DFT results

We ran EAM (force field) on PdPt (P-6m2, #187) and found that its energy relative to the CuPt-type phase is 7.92 meV/atom.
We ran HISS on AuPt (P4/nmm, #129) (remark: doubtful: it includes the strain energy of another functional's geometry) and found that its energy relative to the CuPt-type phase is 5.78 meV/atom.
We ran RPA@r2SCAN on AgPd (P-6m2, #187) and found that its energy relative to the CuPt-type phase is 32.60 meV/atom.